When bismuthinite (bismuth sulfide) [Pnma, No. 62] is calculated with revPBE+D3 (remark: the highest polar mode's), the transverse optical phonon frequency at the Γ point is 298 cm-1.

When zinc-blende copper(I) bromide is calculated with DFT-r2SCAN (remark: from a repeat of the vibrations alone), the transverse optical phonon frequency at the Γ point is 131 cm-1. When it is measured, the zone-centre TO phonon is 125 cm⁻¹ (zincblende).